Calculated properties

We ran rev-vdW-DF2 on P occupying an interstitial site under the Si-terminated (101̄1) surface of hex-MoSi₂ (1.4 phosphorus atoms per nm², in the most stable of the sites lying up to 2.15 Å under the surface) (remark: a host atom moved far off its site; metastable, as a structure with a displaced host atom lies over 1 eV lower) and found that its signed vertical distance of P above the clean slab's top atoms is -2.51 angstrom, its P–Mo nearest-neighbour distance is 2.25 angstrom, its P–Si nearest-neighbour distance is 2.28 angstrom and its q_Bader(P) is -1.19 e.
When P in place of one Ti atom 2.2 Å below the TiN(100) surface is calculated with rev-vdW-DF2, the signed vertical distance of P above the clean slab's top atoms is -1.94 angstrom, the P displacement from the ideal lattice site is 0.32 angstrom, the P–N nearest-neighbour distance is 1.73 angstrom, the q_Bader(P) is 1.92 e and the maximum atomic displacement d_max in the host is 0.22 angstrom.